Relaxed structures from a DFT study of the reaction CH3* + H* → CH4(g) (recombinative desorption) at two bonded surface atoms (Ga-CH3 and N-H) on otherwise clean GaN(10-10), strained by −1.5% in its plane

They can include metastable forms and reference structures, such as a clean host or a free molecule. Learned potentials proposed many of the starting structures, and made any amorphous part.

A slab (CGa48H20N48), relaxed in r2SCAN+rVV10 with the first 48 atoms held:
117
Lattice="12.517 0 0 0 10.193 0 0 0 25" pbc="T T F"
H 0 4.592 6
H 3.129 4.592 6
H 6.258 4.592 6
H 9.388 4.592 6
H 0 9.689 6
H 3.129 9.689 6
H 6.258 9.689 6
H 9.388 9.689 6
H 0 2.244 6.53
H 3.129 2.244 6.53
H 6.258 2.244 6.53
H 9.388 2.244 6.53
H 0 7.341 6.53
H 3.129 7.341 6.53
H 6.258 7.341 6.53
H 9.388 7.341 6.53
Ga 0 0 7.487
Ga 3.129 0 7.487
Ga 6.258 0 7.487
Ga 9.388 0 7.487
N 0 1.92 7.487
N 3.129 1.92 7.487
N 6.258 1.92 7.487
N 9.388 1.92 7.487
Ga 0 5.096 7.487
Ga 3.129 5.096 7.487
Ga 6.258 5.096 7.487
Ga 9.388 5.096 7.487
N 0 7.016 7.487
N 3.129 7.016 7.487
N 6.258 7.016 7.487
N 9.388 7.016 7.487
Ga 1.565 2.548 8.414
Ga 4.694 2.548 8.414
Ga 7.823 2.548 8.414
Ga 10.952 2.548 8.414
N 1.565 4.468 8.414
N 4.694 4.468 8.414
N 7.823 4.468 8.414
N 10.952 4.468 8.414
Ga 1.565 7.645 8.414
Ga 4.694 7.645 8.414
Ga 7.823 7.645 8.414
Ga 10.952 7.645 8.414
N 1.565 9.565 8.414
N 4.694 9.565 8.414
N 7.823 9.565 8.414
N 10.952 9.565 8.414
N 1.575 1.907 10.237
N 4.694 1.897 10.225
N 7.813 1.907 10.237
N 10.952 1.901 10.234
N 1.564 6.99 10.231
N 4.694 6.997 10.232
N 7.824 6.991 10.231
N 10.952 6.993 10.233
Ga 1.563 5.045 10.261
Ga 7.825 5.045 10.261
Ga 10.952 5.048 10.268
Ga 4.694 5.055 10.25
Ga 10.952 10.149 10.264
Ga 1.564 10.157 10.261
Ga 4.694 10.151 10.261
Ga 7.824 10.157 10.261
Ga 0.005 2.537 11.148
Ga 9.382 2.537 11.148
Ga 0 7.636 11.146
Ga 3.125 7.645 11.136
Ga 6.263 7.645 11.136
Ga 9.388 7.636 11.146
Ga 3.154 2.521 11.184
Ga 6.234 2.521 11.183
N 0.002 4.459 11.219
N 3.14 4.452 11.203
N 6.248 4.452 11.203
N 9.385 4.459 11.218
N 0.001 9.556 11.211
N 3.127 9.56 11.206
N 6.261 9.56 11.206
N 9.387 9.556 11.211
N 0.001 1.884 13.033
N 3.162 1.908 13.037
N 6.226 1.908 13.037
N 9.386 1.884 13.033
N 0.002 6.976 13.031
N 3.125 6.964 13.019
N 6.263 6.964 13.019
N 9.386 6.976 13.031
Ga 0.002 5.049 13.145
Ga 3.094 5.038 13.064
Ga 6.293 5.038 13.064
Ga 9.386 5.049 13.144
Ga 0 10.15 13.134
Ga 3.126 10.177 13.126
Ga 6.261 10.177 13.126
Ga 9.387 10.151 13.134
Ga 1.584 2.666 13.707
Ga 7.803 2.666 13.707
Ga 10.952 2.68 13.714
Ga 1.568 7.784 13.705
Ga 4.694 7.786 13.659
Ga 7.82 7.784 13.705
Ga 10.952 7.778 13.711
N 4.694 4.44 13.933
N 1.576 4.458 13.995
N 7.812 4.458 13.995
N 10.952 4.464 13.998
N 1.569 9.565 13.985
N 4.694 9.551 13.95
N 7.819 9.565 13.984
N 10.952 9.561 13.988
Ga 4.694 2.477 14.128
H 4.694 4.785 14.893
C 4.696 2.02 16.026
H 4.696 0.94 16.16
H 3.816 2.439 16.523
H 5.578 2.438 16.519

A slab (Ga48H16N48), relaxed in r2SCAN+rVV10 with the first 48 atoms held:
112
Lattice="12.517 0 0 0 10.193 0 0 0 25" pbc="T T F"
H 0 4.592 6
H 3.129 4.592 6
H 6.258 4.592 6
H 9.388 4.592 6
H 0 9.689 6
H 3.129 9.689 6
H 6.258 9.689 6
H 9.388 9.689 6
H 0 2.244 6.53
H 3.129 2.244 6.53
H 6.258 2.244 6.53
H 9.388 2.244 6.53
H 0 7.341 6.53
H 3.129 7.341 6.53
H 6.258 7.341 6.53
H 9.388 7.341 6.53
Ga 0 0 7.487
Ga 3.129 0 7.487
Ga 6.258 0 7.487
Ga 9.388 0 7.487
N 0 1.92 7.487
N 3.129 1.92 7.487
N 6.258 1.92 7.487
N 9.388 1.92 7.487
Ga 0 5.096 7.487
Ga 3.129 5.096 7.487
Ga 6.258 5.096 7.487
Ga 9.388 5.096 7.487
N 0 7.016 7.487
N 3.129 7.016 7.487
N 6.258 7.016 7.487
N 9.388 7.016 7.487
Ga 1.565 2.548 8.414
Ga 4.694 2.548 8.414
Ga 7.823 2.548 8.414
Ga 10.952 2.548 8.414
N 1.565 4.468 8.414
N 4.694 4.468 8.414
N 7.823 4.468 8.414
N 10.952 4.468 8.414
Ga 1.565 7.645 8.414
Ga 4.694 7.645 8.414
Ga 7.823 7.645 8.414
Ga 10.952 7.645 8.414
N 1.565 9.565 8.414
N 4.694 9.565 8.414
N 7.823 9.565 8.414
N 10.952 9.565 8.414
N 1.565 1.898 10.232
N 4.694 1.898 10.232
N 7.823 1.898 10.232
N 10.952 1.898 10.232
N 1.565 6.995 10.232
N 4.694 6.995 10.232
N 7.823 6.995 10.232
N 10.952 6.995 10.232
Ga 1.565 5.051 10.264
Ga 4.694 5.051 10.264
Ga 7.823 5.051 10.264
Ga 10.952 5.051 10.264
Ga 1.565 10.147 10.264
Ga 4.694 10.147 10.264
Ga 7.823 10.147 10.264
Ga 10.952 10.147 10.264
Ga 0 2.539 11.147
Ga 3.129 2.539 11.147
Ga 6.258 2.539 11.147
Ga 9.388 2.539 11.147
Ga 0 7.636 11.147
Ga 3.129 7.636 11.147
Ga 6.258 7.636 11.147
Ga 9.388 7.636 11.147
N 0 4.459 11.212
N 3.129 4.459 11.211
N 6.259 4.459 11.211
N 9.388 4.459 11.212
N 0 9.555 11.212
N 3.129 9.555 11.211
N 6.259 9.555 11.211
N 9.388 9.555 11.211
N 0 1.88 13.029
N 3.129 1.88 13.029
N 6.258 1.88 13.029
N 9.388 1.88 13.029
N 0 6.977 13.029
N 3.129 6.976 13.029
N 6.258 6.976 13.029
N 9.388 6.977 13.029
Ga 0 5.05 13.134
Ga 3.129 5.05 13.134
Ga 6.258 5.05 13.134
Ga 9.388 5.05 13.133
Ga 0 10.147 13.134
Ga 3.129 10.147 13.133
Ga 6.258 10.147 13.133
Ga 9.388 10.147 13.133
Ga 1.565 2.68 13.713
Ga 4.694 2.68 13.714
Ga 7.823 2.68 13.713
Ga 10.952 2.68 13.713
Ga 1.565 7.777 13.713
Ga 4.694 7.777 13.713
Ga 7.823 7.776 13.713
Ga 10.952 7.777 13.713
N 1.565 4.464 13.989
N 4.694 4.464 13.988
N 7.823 4.464 13.988
N 10.952 4.464 13.988
N 1.565 9.56 13.988
N 4.694 9.56 13.988
N 7.823 9.56 13.988
N 10.952 9.56 13.988
